First-principles data

When CH3CC* → CH2CC* + H* on the Si-terminated NiSi2(111) surface is calculated with r2SCAN+rVV10//rev-vdW-DF2 (remark: the same calculation in rev-vdW-DF2 missed its lab check), the activation energy (Ea) relative to the adsorbed reactant state is 1.37 eV.
When the gas-phase reaction Sb(OH)2 → Sb(OH) + OH is calculated with r2SCAN-D4//PBE0-D3(BJ) (remark: not checked against measurements), the bond dissociation energy at 298 K (as an enthalpy) is 327.6 kJ mol⁻¹.
When the vapor-phase exchange reaction of HfCl4 with SiH3N(CH3)2 yielding Hf(N(CH3)2)Cl3 and SiH3Cl is calculated with PW6B95-D3(BJ)//ωB97X-D3(BJ) (remark: not checked against measurements; the saddle lies below the separated products), the ΔH‡(298 K) relative to separated reactants on the singlet surface is 19.6 kJ mol⁻¹.
We ran ωB97X-D3(BJ) on gaseous PtCl3⁺ (singlet, cation of: platinum trichloride) and found that its Pt(center)–Cl(ligand) distance is 2.111 Å and its angle subtended at Pt by two Cl atoms is 120 degrees.
We ran PBEsol on HSE06 geometries on the (V_Ga–V_N) defect complex in wurtzite GaN (charge -1, spin 1/2, about C1 symmetry, nucleus: Ga with 4 N at 1.93 to 1.95 Å, 1.93 Å from the atom with the most spin) (remark: the isotropic part lacks core polarization) and found that its Fermi contact term for ⁶⁹Ga is -72.0 MHz and its Ga-69 dipolar hyperfine constant A_dip (A∥ = A_iso + 2A_dip) is 3.08 MHz.
We ran harmonic transition-state theory on r2SCAN+rVV10//rev-vdW-DF2 on the reaction NH* → H* + N* on Sc/Si-terminated ScSi(010) (axes c < a < b) (remark: the same calculation in rev-vdW-DF2 missed its lab check on barriers) and found that its log10(k_rev/s⁻¹) at 300 °C, per site at unit coverages is 1.9.
When the aqueous cleavage of the Hf-O bond of Hf(OH)3-OZr(OH)3 (a cluster model of doped or mixed HfO2) by HF (3 further explicit waters, etchant at 1 mol/L, a path on which the metal first binds the new group) is calculated with ωB97M-V/SMD//B3LYP-D4 (remark: this method missed its lab check; includes the metal's uptake of water; the metal may hold too few waters; forms with a further bridge, which can be much lower, were left out), the G_rel of the reactant complex (RC) at 25 °C, with the infinitely separated reactants set to zero is -79.4 kJ mol⁻¹, the activation free energy from the separated reactants to the first transition state (Hf–F bond formation) at 25 °C is -60.7 kJ mol⁻¹, the Gibbs free energy change from the separated reactants to the bond-intact intermediate bearing a new non-water ligand on the metal center at 25 °C is -140.1 kJ mol⁻¹, the ΔG‡(TS2) with respect to the separated reactants for Hf–O bond scission at 25 °C is -61.7 kJ mol⁻¹ and the Gibbs free energy of the product complex relative to the separated reactants at 25 °C is -92.3 kJ mol⁻¹.
We ran binary-encounter-Bethe (BEB) theory on Hartree-Fock orbitals with an ωB97M-V threshold on gaseous ZnEtF (name: ethylfluorozinc) (remark: not checked against measurements) and found that its total electron-impact ionization cross section at the peak is 8.86 Å² and its electron impact energy at maximum σ_ion is 89 eV.